Simulation summary

With DFT-PBEsol, we obtain for SnSi$_4$Ge$_5$ in R3m an electronic DOS in a window of about ±0.4 eV centered on the Fermi energy of 0.097 states/eV per atom.
Calculations on the (110) surface of Hf5CN4 in I4/mmm (9.0 Å film) with DFT-HSE06 yield an electronic DOS in a window of about ±0.2 eV centered on the Fermi energy of 0.180 states/eV per atom.